| Compound | Functional | Remark | Segregation energy from its most stable site in bulk Au (negative if bound) [eV] |
|---|---|---|---|
| germanium diffusion along the Σ5 (310)[001] symmetric tilt grain boundary in fcc gold | DFT (r2SCAN) | this method missed its lab check; may depend on the cell's width | -0.64 |